Simulation summary

CaCoOS (space group #63) was studied in MACE-MPA-0 (machine-learned potential), where its wavenumber of the lowest-lying optical phonon at the Brillouin zone centre (negative if imaginary) equals -108.6 cm-1.
Within PET-OMat-S (machine-learned potential), SbGaNAs (space group #6) is found to have a wavenumber of the lowest-lying optical phonon at the Brillouin zone centre (negative if imaginary) of 18.44 cm-1.
GeBi2Se2Te2 (space group R3m) was studied in rVV10, where its wavenumber of the lowest-lying optical phonon at the Brillouin zone centre (negative if imaginary) equals 32.28 cm-1.
HfSSe (space group P3m1) (+2% biaxial strain in the (0001) plane) was studied in optB88-vdW, where its wavenumber of the lowest-lying optical phonon at the Brillouin zone centre (negative if imaginary) equals 107.7 cm-1.